DFT results

Al4Sb3As [P-43m], copper on the aluminum site (CuAl), chemically ordered alloy
functional: hybrid DFT (HSE06)
remark: this method missed its lab check on levels
emission linewidth at 300 K for electron capture by the -1 charge state: 0.22 eV

zinc-blende CdTe [F-43m], Hf on Cd's site
functional: DD-RSH-CAM
spectral width of the emission at T = 300 K (h⁺ capture, initial q = +1): 0.29 eV

GaAl7N8 [Cm], palladium on the gallium site (PdGa), chemically ordered alloy
functional: hybrid DFT (HSE06)
emission linewidth at 300 K for electron capture by the 0 charge state: 0.53 eV

Al7BN8 [Cm], lead on the aluminum site (PbAl), chemically ordered alloy, 4b site, 4 N neighbors, mean bond length 1.90 Å
functional: DD-RSH-CAM
remark: this method missed its lab check on levels
spectral width of the emission at T = 300 K (h⁺ capture, initial q = 0): 0.66 eV

InAlP2 [P-4m2], cobalt on the indium site (CoIn)
functional: hybrid DFT (HSE06)
remark: this method missed its lab check on levels
emission linewidth at 300 K for electron capture by the 0 charge state: 0.25 eV

zircon-type hafnium(IV) silicate, carbon on the hafnium site (CHf)
functional: DD-RSH-CAM
spectral width of the emission at T = 300 K (h⁺ capture, initial q = -1): 1.27 eV

Aurivillius-phase SrBi2Ta2O9 [Cmc21], Fe on Ta's site
functional: hybrid DFT (HSE06)
remark: may be too deep; this method missed its lab check on levels
emission linewidth at 300 K for electron capture by the -1 charge state: 0.84 eV

Zn4SeS3 [P-43m], platinum on the zinc site (PtZn), chemically ordered alloy
functional: hybrid DFT (HSE06)
spectral width of the emission at T = 300 K (h⁺ capture, initial q = -1): 0.44 eV

zinc-blende aluminum monophosphide [F-43m], vanadium on the aluminum site
functional: DD-RSH-CAM
remark: this method missed its lab check on levels
spectral width of the emission at T = 300 K (h⁺ capture, initial q = -1): 0.30 eV

MgZn7Se8 [F-43m], gold on the magnesium site (AuMg), chemically ordered alloy
functional: hybrid DFT (HSE06)
emission linewidth at 300 K for electron capture by the 0 charge state: 0.26 eV

inverse spinel dizinc stannate [P4_122], arsenic on the oxygen site (AsO), Wyckoff site 8d, coordinated by 3 Zn and 1 Sn at an average distance of 2.04 Å
functional: DD-RSH-CAM
remark: a lower state may be missing; this method missed its lab check on levels
spectral width of the emission at T = 300 K (h⁺ capture, initial q = -1): 0.56 eV

rhombohedral perovskite lanthanum aluminum oxide, boron on the lanthanum site (BLa)
functional: DD-RSH-CAM
remark: a lower state may be missing
emission linewidth at 300 K for electron capture by the +1 charge state: 0.77 eV